TlGaTe₂(101) slab (I4/mcm, no. 140), thickness t = 7.9 Å; HSE06@PBE; IP: 5.0 eV
HfPtS₂Se₂ (Pm, no. 6), two-dimensional crystal, 2-layer-thick film; LDA (remark: doubtful); IP: 5.3 eV
3C-AlN(110) slab, thickness t = 7.8 Å; PBE; IP: 5.5 eV [expt.: AlN (P63mc): ionisation energy = 9.5 eV (air-exposed epitaxial film, unchanged after sputter and anneal, synchrotron ARUPS)]
K₄PtNiH₄(110) slab (P4/mmm, no. 123), thickness t = 5.7 Å; HSEsol; IP: 2.8 eV
GaAlSbAs(112̄0) slab (R3m, no. 160), thickness t = 6.3 Å; HSEsol; IP: 5.4 eV
zinc-blende SiGe (F-43m), (110) surface, 4.0 Å film, hydrogen-capped; PW91; IP: 5.0 eV
Sc₂O₃(100) slab (C2/m, no. 12), thickness t = 11.3 Å; MS2; IP: 6.6 eV
WSeTe (P6₃mc, no. 186), two-dimensional crystal, 3-layer-thick film; PBE+D3(BJ) (remark: doubtful); IP: 5.3 eV
WSTe (R3m, no. 160), two-dimensional crystal, 2-layer-thick film; LDA (remark: doubtful); IP: 6.0 eV
rock-salt PbSe (Fm-3m), (001) surface, 9.4 Å film; rSCAN; IP: 4.7 eV
beta-Ga₂O₃(100) slab, thickness t = 18.2 Å; PBE0@PBE; IP: 8.8 eV
In₃PAsSb(010) slab (Imm2, no. 44), thickness t = 6.6 Å; r2SCAN; IP: 4.9 eV